At the PBEsol + a Boltzmann size-effect model level, Cd<sub>3</sub>In (Pm-3m, #221) ((001) single crystal, transport along [100], fully diffuse surface scattering (p = 0)) (remark: not checked against measurements; its bulk resistivity comes from a calculation that missed its lab check; the lattice has imaginary phonons at 295 K in one or more functionals) shows a 295 K resistivity of a 5 nm-thick film of 16.2 micro-ohm cm, a 295 K resistivity of a 10 nm-thick film of 12.1 micro-ohm cm and a 295 K resistivity of a 20 nm-thick film of 9.87 micro-ohm cm.

At the r²SCAN + a Boltzmann size-effect model level, CrB-type scandium monosilicide (single-crystalline, (010) top surface, in-plane current with I ⟂ [001], specularity parameter p = 0 at all surfaces) (remark: not checked against measurements; its bulk resistivity comes from a calculation that missed its lab check) shows a 295 K resistivity of a 5 nm-thick film of 80.4 micro-ohm cm, a 295 K resistivity of a 10 nm-thick film of 65.4 micro-ohm cm and a 295 K resistivity of a 20 nm-thick film of 56.9 micro-ohm cm.

At the r²SCAN + a Boltzmann size-effect model level, Ag<sub>5</sub>Ba (P6/mmm, #191) ((0001) single crystal, transport along [11-20], fully diffuse surface scattering (p = 0)) (remark: not checked against measurements; its bulk resistivity comes from a calculation that missed its lab check) shows a 295 K resistivity of a 5 nm-thick film of 61.2 micro-ohm cm, a 295 K resistivity of a 10 nm-thick film of 50.1 micro-ohm cm and a 295 K resistivity of a 20 nm-thick film of 43.9 micro-ohm cm.

At the r²SCAN + a Boltzmann size-effect model level, fully lithiated graphite (C<sub>6</sub>Li) ((10-11) single crystal, transport along [-12-10], fully diffuse surface scattering (p = 0)) (remark: not checked against measurements; its bulk resistivity comes from a calculation that missed its lab check) shows a 295 K resistivity of a 5 nm-thick film of 8.98 micro-ohm cm, a 295 K resistivity of a 10 nm-thick film of 5.91 micro-ohm cm and a 295 K resistivity of a 20 nm-thick film of 4.18 micro-ohm cm.